Computed values

| Compound | Symmetry | System | Functional | Remark | Result |
|---|---|---|---|---|---|
| gas-phase reaction Ta(tBu)F4 → TaHF4 + Me2C=CH2 | - | - | PBE0-D3(BJ) | - | magnitude of the transition state's imaginary frequency 514 cm-1; C-H distance in the transition state (breaking bond) 1.581 Å; Ta-C distance in the transition state (breaking bond) 2.481 Å; Ta-H distance in the transition state (forming bond) 1.801 Å |
| gaseous Ni(guan)2 | - | guan: N,N'-diisopropyl-2-dimethylamidoguanidinato | r2SCAN-D4//PBE0-D3(BJ) | a ground state's spin is unsure | energy of the triplet relative to the singlet 23.5 kJ/mol |
| amorphous Al2O3 with 7.2 OH/nm² | - | reaction Si(nBu)(OH)3 → C4H11O3Si* + H* (by O-H scission; Si(nBu)(OH)3 = butyltrihydroxysilane), 1.11 nm² supercell | HSE06-D3(BJ)//r2SCAN+rVV10 | not checked against measurements; one patch of a glass that a learned potential made; the slab has a lower form | reaction energy (from the separated reactants to the adsorbed products) -1.60 eV |
| free pair of neutral titanium and zirconium atoms | - | state: lowest found, energy reference: free atoms | scalar-relativistic Hartree-Fock | not checked against measurements | interaction energy (0.25 Å apart) 9239.0 eV; interaction energy (0.3 Å apart) 6121.5 eV; interaction energy (0.35 Å apart) 4178.0 eV; interaction energy (0.4 Å apart) 2876.8 eV; interaction energy (0.45 Å apart) 2058.1 eV; interaction energy (0.5 Å apart) 1519.3 eV |
| Ga-substituted polar orthorhombic Hf0.5Zr0.5O2 with Ga on 6.25% of cation sites and 1.56% of the O sites vacant to compensate it | - | (111)-oriented film, ε = 0% (biaxial), one Hf15Zr15Ga2O63 special quasirandom structure, monodomain, x1 along the long cell axis, x3 along P referenced to fluorite | r2SCAN+rVV10 | not checked against measurements | elastic constant C11 339 GPa; elastic constant C22 392 GPa; elastic constant C33 397 GPa; elastic constant C23 133 GPa; elastic constant C13 105 GPa; elastic constant C12 135 GPa |
| amorphous Ta2O5 with 4.7 OH per nm² | - | reaction O-H* + Hf(NMe2)4 → O-Hf(NMe2)3* + HNMe2 (Hf(NMe2)4 = tetrakis(dimethylamido)hafnium) at a full inhibitor layer of acetylacetone (enol) (bound by Hacac + OH* → C5H7O2* + H2O; 3.1 per nm²), 1.27 nm² cell, gas at 10 Pa | transition-state theory on r2SCAN+rVV10 | not checked against measurements; from a constrained structure, not a true saddle; one patch of a glass that a learned potential made; the separated products may be too high; the slab has a lower form; with estimated vibrations | log10 of the net rate per site in s⁻¹, ignoring competing reactions (150 °C) -3.3; log10 of the net rate per site in s⁻¹, ignoring competing reactions (250 °C) -4.0; log10 of the net rate per site in s⁻¹, ignoring competing reactions (350 °C) -4.4 |
| amorphous oxide with a metal composition of In:Ga:Zn = 1:1:4 | - | Ga atom (bonded to 4 O; 3.95 Å from the defect) at interstitial H (charge -1; as a hydroxyl; nearest metals Ga at 2.5 Å, Zn at 2.6 Å, Zn at 2.6 Å, In at 2.6 Å and Zn at 2.7 Å) | DFT (r2SCAN) | such values missed their lab check; a learned potential made the glass; it may ionize in a larger cell; metals trap two of the electrons, and in HSE06 such forms are almost never as stable as charge +1 | quadrupole coupling C_Q of ⁷¹Ga -9.9 MHz; field-gradient asymmetry η 0.10 |
| reaction Al(C2H5)2(EtCp)* → Al(C2H5)2* + (EtCp)* on Al-terminated RuAl(100) | - | - | harmonic transition-state theory on optB88-vdW//rev-vdW-DF2 | the same calculation in rev-vdW-DF2 missed its lab check on barriers; no saddle, and the path may rise further | log10 of the forward rate constant in s⁻¹ (200 °C) 12.0; log10 of the forward rate constant in s⁻¹ (300 °C) 12.1; log10 of the forward rate constant in s⁻¹ (400 °C) 12.2; log10 of the backward rate constant in s⁻¹ (300 °C, per site at unit coverages) 11.5; log10 of the reaction probability per collision from the gas (300 °C) 0.0 |
| single Al adatom at a B-type step on Al(111) | - | - | transition-state theory on PBEsol with r2SCAN+rVV10's prefactor | the same calculation in r2SCAN+rVV10 missed its lab check on barriers | rate per path of hopping along the step's foot (25 °C) 530000 s⁻¹; rate per path of hopping along the step's foot (100 °C) 1.3e+07 s⁻¹; rate per path of hopping along the step's foot (250 °C) 4.8e+08 s⁻¹; rate per path of hopping along the step's foot (400 °C) 3.6e+09 s⁻¹ |
| bare Mo(110) | - | reaction SiH4 → SiH3* + H* (dissociative adsorption), 1.12 nm² cell | r2SCAN+rVV10 | this method missed its lab check on barriers | activation barrier (from the adsorbed state) 0.00 eV; transition-state energy (relative to the separated reactants) -2.78 eV; reverse barrier 0.38 eV |
| gas-phase reaction P(NHMe)3 → PH(NHMe)2 + HN=CH2 | - | - | PBE0-D3(BJ) | - | magnitude of the transition state's imaginary frequency 791 cm-1; C-H distance in the transition state (breaking bond) 2.038 Å; P-N distance in the transition state (breaking bond) 1.627 Å; P-H distance in the transition state (forming bond) 1.448 Å |
| gas-phase reaction Pd(mmp)2 → Pd(mmp) + mmp | - | mmp: 1-methoxy-2-methyl-2-propoxo | PBE0-D3(BJ) | - | shortest Pd-O distance to the leaving ligand in the reactant 1.971 Å; longest Pd-O distance to the leaving ligand in the reactant 2.042 Å; total Wiberg-Mayer bond order to the leaving ligand 0.80; Bader charge on the leaving ligand in the reactant -0.46 e; electronic dissociation energy to unrelaxed fragments 356 kJ/mol |
| nitrogen substituting for oxygen in amorphous indium gallium zinc oxide (In:Ga:Zn = 10:1:1) | - | O site with In nearest neighbors at 2.11, 2.18, 2.20 and 2.44 Å before doping, EC − EF = 0, energies referred to ½N2 and ½O2 | DFT (r2SCAN) | a learned potential made the glass; not checked against measurements, and a related check on crystals missed; one site in one model | formation energy (charge +1) 4.46 eV; formation energy (charge -1) 4.49 eV |
| a vacancy of Al at the 180° domain wall on (10-10) in wurtzite AlN | - | the zigzag inversion boundary IDB*, charge -3, one defect per 185 Å² of wall, wall moving held flat | LDA on r2SCAN+rVV10 geometries | not checked against measurements | barrier for the same area of wall without the defect 5.791 eV |
| gas-phase reaction SnCl2(PMe3) → SnCl2 + PMe3 | - | - | a collision-limit estimate on CCSD(T)//PBE0-D3(BJ) | not checked against measurements | log10 of an upper bound on the high-pressure rate constant in s⁻¹ (200 °C) 6.8; log10 of an upper bound on the high-pressure rate constant in s⁻¹ (300 °C) 8.8; log10 of an upper bound on the high-pressure rate constant in s⁻¹ (400 °C) 10.2 |
| beta-Si3N4 | P63/m | C on Si's site next to C on Si's site, charge -2, Cs symmetry, local vibrational mode: the 3rd highest of 3 found about its light atoms, in a phonon gap | DFT (r2SCAN) | further local modes may be missing; may lie within the host's longitudinal optical band | share of the mode's kinetic energy (on a nearby Si, the 3rd highest in share of 3 such) 0.07; share of the mode's kinetic energy (on an N 1.45 Å from the defect's C) 0.06; share of the mode's kinetic energy (on an N 1.50 Å from the defect's C, the higher in share of 2 such) 0.05; share of the mode's kinetic energy (on an N 1.50 Å from the defect's C, the lower in share of 2 such) 0.05 |
| Ir | Fm-3m | in compression along [110], other stresses relaxed | DFT (r2SCAN) | past the first instability in r2SCAN | transverse strain (along [001], at 19% compressive strain) 19.9 %; transverse strain (along [001], at 20% compressive strain) 22.1 %; transverse strain (along [001], at 22% compressive strain) 26.1 % |
| the gas-phase dissociative ionization e⁻ + SiMe2(NEtMe) → SiMe2⁺ + NEtMe + 2 e⁻ | - | - | r2SCAN-D4//ωB97X-D3(BJ) | not checked against measurements | thermochemical threshold energy at 0 K 10.43 eV |
| O-site N in amorphous Ga-Zn mixed oxide ([Ga]:[Zn] = 5:1) | - | in place of an O atom that was bonded to Ga at 1.84 and 1.86 Å and Zn at 2.03 Å, Fermi level at the bottom of the conduction band, with 1/2 N2 and 1/2 O2 as references | hybrid DFT (HSE06) | a learned potential made the glass; not checked against measurements, and a related check on crystals missed; one site in one model | formation energy (charge +1) 6.36 eV; formation energy (charge -1) 2.91 eV |
| interstitial molecular N2 in amorphous indium zinc oxide (In:Zn = 1:5) | - | average over void-adjacent sites, EF = EC, referenced to gas-phase N2 | HISS | a learned potential made the glass; not checked against measurements; without dispersion | formation energy (charge 0) 1.76 eV |
| gaseous CaO | - | name: calcium monoxide | B2GP-PLYP-D3(BJ)//ωB97X-D3(BJ) | not checked against measurements | vertical ionization energy 6.92 eV; adiabatic ionization energy 6.70 eV; vertical electron affinity 0.76 eV; adiabatic electron affinity 0.89 eV; anion vertical detachment energy 0.85 eV |
| AlH3(N(CH3)3) surface species on Rh(111) | - | - | optB88-vdW//rev-vdW-DF2 | the same calculation in rev-vdW-DF2 missed its lab check | adsorption energy (negative if bound) -3.84 eV; formation energy (against Al(s), CH4(g), NH3(g) and H2(g)) -1.45 eV |
| bare Ru(0001) | - | reaction HfCl4 → HfCl3* + Cl* at a full inhibitor layer of butanoic acid (bound by nPrCOOH → C4H7O2* + ½ H2; 6.3 per nm²), less one molecule per cell,, 1.57 nm² cell, gas at 10 Pa | transition-state theory on optB88-vdW//r2SCAN+rVV10 | not checked against measurements; from a constrained structure, not a true saddle; includes a rearrangement of the surface; the inhibitors move aside, over an unknown barrier; the top may be a constrained point on the way into the layer; with estimated vibrations | log10 of the net rate per site in s⁻¹, ignoring competing reactions (150 °C) -6.5; log10 of the net rate per site in s⁻¹, ignoring competing reactions (250 °C) -5.4; log10 of the net rate per site in s⁻¹, ignoring competing reactions (350 °C) -4.6 |
| SiO2/4H-SiC stack with (0001) and (000-1) interfaces | - | Si atom (bonded to 1 H at 1.48 Å and 3 C at 1.86 to 1.88 Å; bonded to the added H; 0.9 Å into the 4H-SiC from the interface at the Si face (0001) of 4H-SiC) at interstitial H (charge 0; spin moment 1 μB; 0.6 Å into the amorphous SiO2 from the interface at the Si face (0001) of 4H-SiC) in a stack | PBEsol ΔSCF on HSE06 geometries | atoms' shifts narrowly missed their lab check; one small model of the interface; the mean of any spin-split line; the frozen core made Si's shifts 12% too large in test molecules | core-level Si 2p binding-energy shift (relative to the mean line inside the 4H-SiC without the defect) -0.28 eV |